DFT results

film of cubic YbHg(110) on cubic ScPtSb(110)
functional: r2SCAN+rVV10
shortest distance across: 2.84 Å
interface dipole: -0.67 eV

crystalline TiZrN2 on amorphous HfSiO4 with 7 O/nm² between them
functional: r2SCAN with HSE06 band edges
remark: a learned potential made the glass; doubtful
hole barrier: 3.52 eV

P63/mmc Zr(10-11) on I41/amd YPO4(110)
functional: r2SCAN+rVV10
shortest distance across: 2.18 Å
interface dipole: 0.41 eV

film of tetragonal ZrO2(001) on tetragonal Ba2OTe(001)
functional: r2SCAN+rVV10
work of separation: 0.63 J/m²
shortest distance across: 2.85 Å
interface dipole: 1.31 eV

hexagonal MoS2(0001)/α-SnWO4(010)
functional: r2SCAN+rVV10 with HSE06 band edges
valence offset (film less substrate): -0.22 eV
conduction offset (film less substrate): -0.55 eV

film of orthorhombic Bi2O2S(110) on rhombohedral CaUO4(01-12)
functional: r2SCAN+rVV10
work of separation: 0.47 J/m²
shortest distance across: 2.48 Å
interface dipole: -0.13 eV

film of orthorhombic ScGe2(010) on tetragonal GeO2(100)
functional: r2SCAN+rVV10
shortest distance across: 1.99 Å
interface dipole: -2.76 eV

Ni2Ga3 on c-BN(001)
functional: r2SCAN with HSE06 band edges
remark: this method failed its lab check
electron barrier: 3.12 eV
hole barrier: 2.66 eV

ErS on Si(110)
functional: r2SCAN with HSE06 band edges
remark: this method failed its lab check; 4f levels left out
electron barrier: 0.80 eV
hole barrier: 0.32 eV

film of tetragonal MgF2(100) on β-Mo2N(001)
functional: r2SCAN+rVV10
remark: this method missed its lab check
static permittivity of the film along the normal: 5.36

film of Cr3W on a-HfO2
functional: r2SCAN
remark: a learned potential made the glass; this method failed a lab check: effective work function on HfO₂
effective work function: 3.903 eV

InSe on HfNI
functional: HSE06 with r2SCAN's spin-orbit shift
theoretical lower sheet's gap: 1.367 eV
theoretical upper sheet's gap: 2.388 eV

film of orthorhombic ZrSi(001) on orthorhombic Ca2Si(001)
functional: r2SCAN+rVV10
remark: this method failed a lab check: work of separation
work of separation: 1.44 J/m²

crystalline Ru3Rh on amorphous ZrO2 with 2 O/nm² between them
functional: r2SCAN
remark: a learned potential made the glass; this method failed its lab check
effective work function: 4.899 eV

Nb3Ga on CdS(0001)
functional: r2SCAN
interface energy: -0.34 J/m²

film of orthorhombic Si2CN4(100) on cubic Fe(110)
functional: r2SCAN+rVV10
remark: this method missed its lab check
electronic permittivity of the film along the normal: 2.89